DFT results

According to DFT (r2SCAN), In3Sn in P4/mmm, #123 has a volume-normalised absorption cross-section of a small spherical particle in water over 400–700 nm of 4.2 μm²/μm³ and a volume-normalised absorption cross-section of a small spherical particle in water over 700–1350 nm of 1.2 μm²/μm³.
According to DFT (r2SCAN), AlFe2Mn in Immm, #71 has a volume-normalised absorption cross-section of a small spherical particle in water over 400–700 nm of 13 μm²/μm³ and a volume-normalised absorption cross-section of a small spherical particle in water over 700–1350 nm of 4.2 μm²/μm³.